Within DFT-r2SCAN, MgZnGe2O6 [C2/c] (remark: doubtful: it includes the strain energy of another functional's geometry) is found to have a formation energy referenced to the C2/c phases of MgGeO₃ and ZnGeO₃ of -5.575 meV per atom.
Within LDA+U, monoclinic Mg₃ZnGe₄O₁₂ [C2] (remark: doubtful: it includes the strain energy of another functional's geometry) is found to have a formation energy referenced to the C2/c phases of MgGeO₃ and ZnGeO₃ of -1.732 meV per atom.